Calculated properties

| Crystal | Symmetry | Functional | Electronic permittivity |
|---|---|---|---|
| trigonal LiScSe2 | P3m1 | r2SCAN | 6.22 |